PBEsol on HSE06 geometries run on hafnon (HfO4Si), antimony on the hafnium site, charge 0, spin 1/2, about D2d symmetry, nucleus: Sb with 8 O at 2.15 to 2.32 Å, part of the defect and with the most spin (remark: this charge is never the stable one; the isotropic part lacks core polarization; in a test radical the isotropic part was over 25% off the all-electron value) finished: isotropic ¹²¹Sb hyperfine coupling a = 18730 MHz, axial ¹²¹Sb hyperfine coupling b (A∥ = a + 2b) = 3.24 MHz
DD-PBE0 on HSE06 geometries run on rutile O2Sn (space group P42/mnm, No. 136), complex formed by antimony on the tin site and gallium on the tin site, charge +1, spin 1/2, about Cs symmetry, nucleus: Sb with 6 O at 1.97 to 2.01 Å, part of the defect, 4.88 Å from the atom with the most spin (remark: the isotropic part lacks core polarization) finished: isotropic ¹²¹Sb hyperfine coupling a = -0.66 MHz, axial ¹²¹Sb hyperfine coupling b (A∥ = a + 2b) = 0.16 MHz